First-principles data

SevenNet-l3i5 (machine-learned potential) run on Al2Ga2N3P (P3m1, no. 156), on the lattice of In2Al2N3P (remark: without LO-TO splitting) finished: highest phonon wavenumber at q = 0 (without LO–TO splitting) = 602 cm^-1
r²SCAN run on iron palladium (I4_1/amd, no. 141) (remark: without LO-TO splitting) finished: highest phonon wavenumber at q = 0 (without LO–TO splitting) = 218 cm^-1
rev-vdW-DF2 run on Cu3LiS4Ti (P-43m, no. 215) (remark: without LO-TO splitting) finished: highest phonon wavenumber at q = 0 (without LO–TO splitting) = 432 cm^-1
GGA-PBEsol run on AlSc2Zn3 (Cm, no. 8) (remark: without LO-TO splitting) finished: highest phonon wavenumber at q = 0 (without LO–TO splitting) = 331 cm^-1
r²SCAN run on double perovskite Ba2O6SbSc (remark: without LO-TO splitting) finished: highest phonon wavenumber at q = 0 (without LO–TO splitting) = 756 cm^-1
PET-OMAD-S (machine-learned potential) run on 211 MAX phase AlCTa2, +2.4% biaxial strain in the (10-10) plane (remark: without LO-TO splitting) finished: highest phonon wavenumber at q = 0 (without LO–TO splitting) = 680 cm^-1
r²SCAN+D3(BJ) run on Hf3SSe7Ti (P3m1, no. 156) (remark: without LO-TO splitting) finished: highest phonon wavenumber at q = 0 (without LO–TO splitting) = 313 cm^-1
GGA-PBEsol run on Mg3S3Se2Zn2 (R3m, no. 160) (remark: without LO-TO splitting) finished: highest phonon wavenumber at q = 0 (without LO–TO splitting) = 381 cm^-1
GGA-PBEsol run on Al5As4Sb (I-4m2, no. 119) (remark: without LO-TO splitting) finished: highest phonon wavenumber at q = 0 (without LO–TO splitting) = 374 cm^-1
MACE-MPA-0 (machine-learned potential) run on Li2Sn2BrCl5 (P1) (remark: without LO-TO splitting) finished: highest phonon wavenumber at q = 0 (without LO–TO splitting) = 278 cm^-1
LDA run on Ag2GeMgS4 (I-42m, no. 121) (remark: without LO-TO splitting) finished: highest phonon wavenumber at q = 0 (without LO–TO splitting) = 369 cm^-1
GGA-PBEsol run on Ag4Ba3S6Sr (Cm, no. 8) (remark: without LO-TO splitting) finished: highest phonon wavenumber at q = 0 (without LO–TO splitting) = 270 cm^-1
GGA-PBEsol run on C5Si3Ta2 (P3m1, no. 156) (remark: without LO-TO splitting) finished: highest phonon wavenumber at q = 0 (without LO–TO splitting) = 797 cm^-1
r²SCAN run on Ba4Hf3O12Zr (P4/mmm, no. 123) (remark: without LO-TO splitting) finished: highest phonon wavenumber at q = 0 (without LO–TO splitting) = 734 cm^-1
PET-OMat-S (machine-learned potential) run on Ba2MnO6Ti (Fm-3m, no. 225) (remark: not the ground state; without LO-TO splitting) finished: highest phonon wavenumber at q = 0 (without LO–TO splitting) = 633 cm^-1
r²SCAN run on Ca3PCl3 (Cmmm) (remark: without LO-TO splitting) finished: highest phonon wavenumber at q = 0 (without LO–TO splitting) = 277 cm^-1